Simulation summary

compound & space group & system & method & remark & result \\
\hline
gaseous SiFI3 & - & name: fluorotriiodosilane & ωB97M-V//ωB97X-D3(BJ) & not checked against measurements & EA_v 0.42 eV; EA_ad 1.62 eV; anion vertical electron detachment energy (VEDE) 2.70 eV \\
Co(0001) bearing 1.2 terrace Cl per nm² & - & etch step *CoCl + *Cl → CoCl2(g) (the Co is an adatom, and takes Cl from the terrace), 0.84 nm² slab cell & rev-vdW-DF2//r²SCAN+rVV10 & not checked against measurements; a higher saddle may lie on the way; the open-shell product is less sure & highest overall barrier between any state and a later state, with the desorption step counted 3.30 eV \\
Ni(CH$_2$CHCH$_2$)(CH$_2$CHCH) on Ni/Si-terminated NiSi(111) & - & - & RPBE//rev-vdW-DF2 & the same calculation in rev-vdW-DF2 missed its lab check & E$_{form}$ (ref. Ni(s), CH$_4$(g), H$_2$(g)) 5.86 eV \\
a-In–Ga–Zn–O with cation ratio In:Ga:Zn = 1:3:6 & - & Zn atom (bonded to 4 O; 3.56 Å from the defect) at an O vacancy holding two H (charge +2; as one H on metal and a hydroxyl; the missing O was bonded to 1 In, 1 Ga and 1 Zn; nearest metals Ga at 2.1 Å, Zn at 2.5 Å, In at 2.7 Å, Zn at 3.3 Å and Ga at 3.5 Å) & r²SCAN & such values missed their lab check; a learned potential made the glass & C_Q(⁶⁷Zn) 22.0 MHz; η$_Q$ 0.56 \\
Mg2Cu3Si & P63/mmc & (10-10) top surface, current in that plane and perpendicular to [-12-10], single crystal with fully diffuse surfaces & r²SCAN + a Boltzmann size-effect model & not checked against measurements; its bulk resistivity comes from a calculation that missed its lab check & resistivity of a 5 nm wide square wire at 295 K 16.9 μΩ cm; resistivity of a 10 nm wide square wire at 295 K 10.7 μΩ cm; resistivity of a 20 nm wide square wire at 295 K 7.52 μΩ cm \\
interstitial F in amorphous In-Ga-Zn oxide (In:Ga:Zn = 10:1:1) & - & charge -1, as a fluoride ion, with F bonded to In at 2.20 Å, Ga at 2.22 Å, In at 2.25 Å, In at 2.47 Å & r²SCAN & a learned potential made the glass & highest defect-mode frequency in the harmonic, fixed-host approximation 362 1/cm; Bader charge on that F atom -0.81 e \\
fcc Rh & - & migration of the $\mathrm{Sn_{Rh}}$–$\mathrm{v_{Rh}}$ pair, path: the lowest for long-range travel & RPBE & the same calculation in PBEsol missed its lab check & lowest eigenvalue of the saddle-point elastic dipole tensor relative to the orientation-averaged ground state (positive for lattice expansion) -1.1 eV; intermediate principal value of the saddle-point elastic dipole tensor relative to the orientation-averaged ground state (positive = expansive) 2.6 eV; maximum eigenvalue of the elastic dipole difference P$_{saddle}$ − ⟨P$_{gs}$⟩, with ⟨ ⟩ the average over orientations (positive = expansive) 12.9 eV \\
cubic GaP & - & tantalum substituting for gallium, neutral defect with 2 unpaired electrons & HSE06 (partly with r²SCAN force constants) + T-matrix & not checked against measurements; leaves out scattering by the defect's spin or reorientation; from a small supercell, whose images affect the defect strongly & ν$_{res}$ for phonon scattering 2.2 THz \\
isolated neutral Ni–Y atom pair & - & lowest-energy state found, zero impact parameter, as a function of c.m. collision energy & scalar-relativistic MP2 & not checked against measurements; less sure, as one determinant describes the pair poorly; far from CCSD(T), as second order isn't enough & apsis of the collision at 30 eV 1.225 Å \\
cubic In$_2$O$_3$ & - & pair made of hafnium substituting for indium and an oxygen interstitial, charge +1, C1 symmetry, local vibrational mode: the 2nd highest of 2, an asymmetric Hf-O-In stretch & r²SCAN & may lie within the host's longitudinal optical band & kinetic energy distribution (KED) fraction for the O atom in the defect 0.40; fraction of the mode's kinetic energy on a nearby O atom 0.21; modal KE fraction (O neighbor, 1.48 Å from defect O) 0.06; tilt of the defect O atom's oscillation direction away from ⟨111⟩ 16 degrees \\
InGaZnO$_4$ (amorphous, OH-terminated, rearranged) with F substituted for OH at an areal density of 5.2 nm⁻² & - & reaction OH(surface) + 1/2 F2(g) → F(surface) + 1/2 O2(g) + 1/2 H2(g), 1.16 nm² slab cell & HSE06//r²SCAN+rVV10 & not checked against measurements; one patch of a glass that a learned potential made & mean differential reaction energy over the range from zero to this coverage -0.51 eV \\
wurtzite-structure GaN containing 8.33 at.% zinc and 8.33 at.% zirconium relative to total cations & - & zero external stress, random alloy modelled by one Ga$_{40}$Zn$_4$Zr$_4$N$_{48}$ SQS, no domain walls & DFT-LDA & the same calculation in r2SCAN+rVV10 missed its lab check & piezoelectric strain constant d$_{33}$ 5.4 pm/V; piezoelectric strain constant d$_{31}$ -2.5 pm/V; piezoelectric strain constant d$_{15}$ -3.9 pm/V; d33,f (clamped film, along c) 3.76 pm/V \\
gas-phase reaction between TaBr$_5$ and SiCl$_3$ yielding TaBr$_4$ and SiBrCl$_3$ by abstraction & - & - & ωB97X-D3(BJ) & - & r(Ta–Br) of the reacting bond in the first reactant 2.46 Å; Ta–Br Mayer bond order in the first reactant (reacting bond) 1.15; Ta Hirshfeld charge (first reactant) 0.48 e \\
Ru substituting for one Al atom in the top layer of Al/Ir-terminated IrAl(110) & - & - & rev-vdW-DF2 & this method missed its lab check on pure metals & reaction energy ΔE for host + Ru(s) → Ru-substituted host + Al(s) 3.31 eV; segregation energy ΔE$_{seg}$ referenced to a like site 4.4 Å beneath the surface (negative values favour this site) -0.77 eV \\
a-In–Ga–Zn–O with cation ratio In:Ga:Zn = 3:2:1 & - & H atom (neighbours In at 1.87 Å (which has 4 O), In at 1.89 Å (4 O); nearest O at 2.31 and 2.34 Å) at an O vacancy holding one H (charge -1; as H on metal; the missing O was bonded to 3 In and 1 Ga; nearest metals Ga at 1.6 Å, In at 1.7 Å, In at 2.3 Å, In at 2.5 Å and Ga at 3.7 Å) & HSE06 on r²SCAN geometries & such values missed their lab check, which had only other elements; a learned potential made the glass; it may ionize in a larger cell; metals trap two of the electrons, and in HSE06 such forms are almost never as stable as charge +1 & electric quadrupole coupling constant C_Q of the ²H nucleus 0.067 MHz; η$_Q$ 0.08 \\
gas-phase ion-pair formation e⁻ + Ta(NtBu)(OH)2 → Ta(NtBu)(OH)⁺ + OH⁻ + e⁻ & - & - & PBE0-D3(BJ)//ωB97X-D3(BJ) & not checked against measurements & minimum energy thermochemically required for the reaction at 0 K 10.35 eV \\
gas-phase dissociative electron attachment e⁻ + Ir(allyl)(CO)3 → Ir(CO)3⁻ + allyl & - & - & r²SCAN-D4//ωB97X-D3(BJ) & not checked against measurements & minimum energy thermochemically required for the reaction at 0 K -0.09 eV \\
scission of surface-bound CHC into surface-bound CH and a carbon adatom on the Hf/N termination of HfN(100) & - & - & harmonic transition-state theory on rev-vdW-DF2 & this method missed its lab check on barriers; the program warned about an electronic state & log10(k$_1$/s⁻¹), forward step, T = 200 °C -15.2; log10(k$_1$/s⁻¹), forward step, T = 300 °C -10.3; log10(k$_1$/s⁻¹), forward step, T = 400 °C -6.9; lg(k$_{rev}$/s⁻¹) at 300 °C, site-normalised, unit coverages 4.0 \\
Si$_{0.5}$Ge$_{0.5}$(100)-(2×1) slab with every dimer atom bonded to a single Cl & - & etch step (*Ge)(*Si)SiCl2 + HCl(g) → (*Si)SiCl3 + *GeH (HCl breaking the Si-Ge back bond; once the site has reacted with 1 Cl2), 1.22 nm² slab cell & RPBE//r²SCAN+rVV10 & not checked against measurements; includes the strain of a crowded layer; one random arrangement of the alloy & binding energy of the reactant on the surface before reaction (negative if bound) 0.06 eV; reaction energy ΔE = E(product) − E(separated reactants), most favorable site found 0.29 eV \\
reaction SiH2N(C(CH3)(NCH3))(CH3)* → SiHN(C(CH3)(NCH3))(CH3)* + H* on Sc/Si-terminated ScSi(010) (axes c < a < b) & - & - & harmonic transition-state theory on r²SCAN+rVV10//rev-vdW-DF2 & the same calculation in rev-vdW-DF2 missed its lab check on barriers; the program warned about an electronic state; no saddle, as the path falls straight to the products & log10(k$_1$/s⁻¹), forward step, T = 200 °C 7.4; log10(k$_1$/s⁻¹), forward step, T = 300 °C 8.3; log10(k$_1$/s⁻¹), forward step, T = 400 °C 8.9; lg(k$_{rev}$/s⁻¹) at 300 °C, site-normalised, unit coverages 5.9 \\
hydroxylated alpha-Al$_2$O$_3$ (0001) surface with 15.3 bridging OH groups per square nanometre & - & reaction O-H* + SiH2Cl2 → O-SiH2Cl* + HCl (first ligand exchange), in-plane supercell area 1.37 nm² & r²SCAN+rVV10 & - & Si-O bond length of the newly formed bond in the product 1.82 Å \\
monoclinic ZrO$_2$ & - & ruthenium substituting for zirconium, total magnetic moment 0 μB for q = -2 and 1 μB for q = -3 & DD-r²SCAN & one charge is never the lowest (negative U) & configuration coordinate displacement ΔQ for the -2/-3 transition 10.51 amu^½ Å; largest atomic displacement between the -2 and -3 charge states 0.98 Å \\
the aqueous cleavage of the Si-O bond of Si(OH)2F-OSi(OH)3 (a cluster model of SiO2) by HF & - & 3 further explicit waters, etchant at 1 mol/L, associative path & ωB97M-V/SMD//B3LYP-D4 & this method missed its lab check & relative Gibbs energy of the pre-reactive complex (25 °C, separated reactants as zero) 11.6 kJ mol⁻¹; relative Gibbs energy of TS1 (Si-F formation, 25 °C, separated reactants taken as zero) 37.1 kJ mol⁻¹; ΔG of the first intermediate (adduct) vs. separated reactants at 25 °C 16.1 kJ mol⁻¹; G(TS2) − G(separated reactants) for H transfer at 25 °C 33.9 kJ mol⁻¹; second-intermediate free energy referenced to the free reactants (adduct, 25 °C) 32.2 kJ mol⁻¹; Gibbs free energy of TS3 (Si-O bond cleavage) relative to the separated reactants at 25 °C 34.5 kJ mol⁻¹ \\
wurtzite Al$_{0.75}$Sc$_{0.25}$N(0001) film sandwiched between Ta-terminated TaC(111) electrodes under short-circuit conditions & - & TaC in the rock-salt structure constrained to the film's in-plane cell, ordered alloy 8 cationic layers thick with minority cations along zigzag chains, one domain, sharp interfaces, polarization directed away from the electrode next to the first layer & r²SCAN+rVV10 & not checked against measurements & mean cation Bader charge q$_{Bader}$ in cation plane 7 2.26 e; mean cation Bader charge q$_{Bader}$ in cation plane 8 1.73 e \\